{"formula": "NbRhPtCu", "sg": "I-4m2, tetragonal", "case": "(100) surface, 5.9 Å film", "xc": "GGA-PBEsol", "density of states within about 0.2 eV of the Fermi level [states/eV per atom]": 1.130}
{"formula": "Ca₂LaSbO₆", "sg": "P2₁/c, monoclinic", "case": "(001) surface, 8.2 Å film", "xc": "HISS+SOC", "remark": "doubtful: it includes the strain energy of another functional's geometry", "surface energy [J/m2]": 1.24}
{"formula": "NbW₄Mo", "sg": "Amm2, orthorhombic", "case": "(010) surface, 6.3 Å film", "xc": "HSE", "theoretical band gap [eV]": 0.00}
{"formula": "Mo5Se8Te2", "sg": "Cm", "case": "sheet, 1 layer", "xc": "rVV10", "cleavage energy [J/m2]": 0.44}
{"formula": "Al₄NPAs₂", "sg": "I-42m, tetragonal", "xc": "mBEEF", "volume [Å³/atom]": 18.2}
{"formula": "LaFeCoB₂", "sg": "I-4m2, tetragonal", "case": "Vac_B⁰, 25-atom cell, from the pure elements", "xc": "PET-OMat-S (machine-learned potential)", "defect formation energy [eV]": 2.41}
{"formula": "LaRhNiSnAs", "sg": "P4/nmm", "xc": "r²SCAN", "density of states within about 0.4 eV of the Fermi level [states/eV per atom]": 0.621}
{"formula": "ordered ZnSe₀.₃₇₅Te₀.₆₂₅", "sg": "Cm, monoclinic", "case": "Vac_Te⁰ (site 5 of 5), 32-atom cell, from the pure elements", "xc": "r²SCAN-L", "remark": "doubtful: it includes the strain energy of another functional's geometry", "defect formation energy [eV]": 2.97}